Calculated properties

the reaction CNH* → CN* + H* on Ru(10-11) / harmonic transition-state theory on r²SCAN+rVV10//rev-vdW-DF2 (remark: the same calculation in rev-vdW-DF2 missed its lab check on barriers) / 200 °C forward rate constant, log10(k/s⁻¹): 6.7 / 300 °C forward rate constant, log10(k/s⁻¹): 7.8 / 400 °C forward rate constant, log10(k/s⁻¹): 8.7 / lg(k_rev/s⁻¹) at 300 °C, site-normalised, unit coverages: 3.4